DFT results

| crystal | symmetry | lab value | functional | theoretical VBM–CBM gap [eV] |
|---|---|---|---|---|
| ordered Mg0.4Zn0.6O | R3m | Mg0.4Zn0.6O (alloy, wurtzite, P63mc): optical gap 4.35 eV (film, 298 K, approximate, excitonic absorption edge, barrier layers, optical transmittance) | r2SCAN | 1.75 |
| BaTiO3 (barium titanium oxide) | Amm2 | BaTiO3 (perovskite, P4mm): band gap 3.3 eV (approximate) | HSE06 | 3.60 |